With PBE, we obtain for ScKBr4 (Cmmm) (strained +1.5% in shear between [001] and [100]) (remark: doubtful) a conduction-band effective mass of 1.83 m0.
With WC, we obtain for Cs3As (Fm-3m) a conduction-band effective mass of 0.15 m0.
With PBEsol, we obtain for ordered CuGa0.5Al0.5O2 (P-3m1) a conduction-band effective mass of 0.55 m0.
With r2SCAN+D3(BJ)-ATM+SOC, we obtain for AgKO (I4/mmm) a conduction-band effective mass of 0.62 m0.
With PBE+D3(BJ), we obtain for a 2D sheet of AlCuI4 a conduction-band effective mass of 0.61 m0.
Calculations on TiSiC2 (Cm) ((001) plane strained biaxially by +1.6%) with LDA (remark: doubtful) yield a conduction-band effective mass of 1.49 m0.
With r2SCAN, we obtain for Li3As2SbO6 (C2/m) a conduction-band effective mass of 0.43 m0.
Calculations on Al2BiLaO6 (R32) with r2SCAN yield a conduction-band effective mass of 0.33 m0.
With PBEsol, we obtain for MgCdZn2Se4 (Pm) a conduction-band effective mass of 0.10 m0.
With LDA, we obtain for ordered GaP0.5As0.5 (Cmm2) (-3% [100] uniaxial strain, lateral dimensions fixed) a conduction-band effective mass of 0.17 m0.
Calculations on ordered AlP0.5As0.5 (R3m) with PW91 yield a conduction-band effective mass of 0.33 m0.
Calculations on Ga2PCl (P-6m2) with PBE (remark: doubtful) yield a conduction-band effective mass of 0.46 m0.
With RPBE, we obtain for CdScInO4 (R3m) (+3% uniaxial strain along [0001], other dimensions held) a conduction-band effective mass of 0.24 m0.
With PBE+D3(BJ), we obtain for Sb2S3 (R-3m) (remark: doubtful: the gap is so narrow that the bands may be inverted) a conduction-band effective mass of 0.17 m0.
Calculations on ordered W0.5Mo0.5Se2 (Pmmn) with PBE+D3(BJ) (remark: doubtful: the k-points may have missed a band edge, or a crossing of bands) yield a conduction-band effective mass of 0.74 m0.
Calculations on a sheet of BaGeO2 (on the lattice of PbGeO2) with PBE yield a conduction-band effective mass of 1.19 m0.